Calculated properties

At the r²SCAN+rVV10 level, a single Co adatom on Cu(100) with Al in a quarter of its top layer (remark: not checked against measurements; the added element's arrangement is assumed) shows a hopping diffusion barrier in the easiest direction of 0.664 eV.

At the r²SCAN+rVV10 level, an isolated Cu adatom on a pseudomorphic W monolayer on Ta(110) (remark: not checked against measurements; the added element's arrangement is assumed) shows a hopping diffusion barrier in the easiest direction of 0.350 eV.

According to RPBE, an isolated Ru adatom on two pseudomorphic Ir layers grown on Ru(0001) (remark: not checked against measurements; functionals disagree on its spin; the added element's arrangement is assumed) has a hopping diffusion barrier in the easiest direction of 0.360 eV.

At the PBEsol level, a single ruthenium atom on the (100) face of tungsten (remark: the same calculation in r2SCAN+rVV10 missed its lab check on barriers) shows a hopping diffusion barrier in the easiest direction of 1.578 eV, a hopping diffusion barrier in the second easiest direction of 1.718 eV and a barrier for exchange with a surface atom of 1.668 eV.

At the r²SCAN+rVV10 level, a single Co adatom on one layer of pseudomorphic Ta on Mo(110) (remark: not checked against measurements; functionals disagree on its spin; the added element's arrangement is assumed) shows a hopping diffusion barrier in the easiest direction of 0.412 eV.

According to RPBE, a lone Ru adatom on two epitaxial Rh monolayers strained to the in-plane lattice of the underlying Ir(111) (remark: not checked against measurements; functionals disagree on its spin; the added element's arrangement is assumed) has a hopping diffusion barrier in the easiest direction of 0.263 eV.

At the r²SCAN+rVV10 level, Co_1 on clean TiC(100) (remark: this method missed its lab check on barriers) shows a hopping diffusion barrier in the easiest direction of 0.118 eV.

According to RPBE, a single tantalum atom on the (111) face of aluminum (remark: the same calculation in r2SCAN+rVV10 missed its lab check on barriers) has a hopping diffusion barrier in the easiest direction of 0.164 eV and a barrier for exchange with a surface atom of 0.462 eV.

According to PBEsol, a single W adatom on bare Si(100), with buckled dimers (p(2×2)) (remark: the same calculation in r2SCAN+rVV10 missed its lab check on barriers; it lies within the top layers, so is no ordinary adatom; assumes that the spin changes freely along the path) has a hopping diffusion barrier in the easiest direction of 2.573 eV.

According to rev-vdW-DF2, a single Al adatom on bare Ti-terminated TiN(111) (remark: the same calculation in r2SCAN+rVV10 missed its lab check on barriers; the program warned about an electronic state) has a hopping diffusion barrier in the easiest direction of 0.179 eV.

At the r²SCAN+rVV10 level, a single Cu adatom on Co(0001) with Ni in a quarter of its top layer (remark: not checked against measurements; the added element's arrangement is assumed) shows a hopping diffusion barrier in the easiest direction of 0.077 eV.

At the rev-vdW-DF2 level, an isolated Cu atom on pristine Pnma-NiSi(010) (b < a, c) (remark: the same calculation in r2SCAN+rVV10 missed its lab check on barriers; the adatom is metastable, as it's lower once it enters or rearranges the surface; the thin slab distorts; the surface is metastable, as it has a lower form) shows a hopping diffusion barrier in the easiest direction of 0.481 eV and a hopping diffusion barrier in the second easiest direction of 1.130 eV.